crystal & space group & system & method & remark & result \\
\hline
YSb$_{5}$O$_{12}$ & R$\bar{3}$m & calculated at 300 K & r²SCAN & - & lattice thermal conductivity within one 100 nm grain (a) 1.3 W/(m K); lattice thermal conductivity within one 100 nm grain (b) 1.3 W/(m K); lattice thermal conductivity within one 100 nm grain (c) 0.93 W/(m K) \\
LaSiP$_{3}$ & P2$_{1}$/c & - & r²SCAN & without LO-TO splitting & highest zone-center phonon 536 cm-1 \\
La$_{3}$PtGa$_{5}$O$_{14}$ & P321 & electrons & r2SCAN+SOC & The electrons are so heavy that they may hop rather than move in bands, which the calculation assumes & Seebeck coefficient at 300 K (doping 1e+18 per cm³) -716 μV/K; Seebeck coefficient at 300 K (doping 1e+19 per cm³) -517 μV/K; Seebeck coefficient at 300 K (doping 1e+20 per cm³) -319 μV/K; Seebeck coefficient at 300 K (doping 1e+21 per cm³) -124 μV/K \\
Mg3MnS4 & P2/c & at 600 K & r²SCAN & - & lattice thermal conductivity (a) 2.9 W/(m K); lattice thermal conductivity (b) 2.9 W/(m K); lattice thermal conductivity (c) 2.9 W/(m K) \\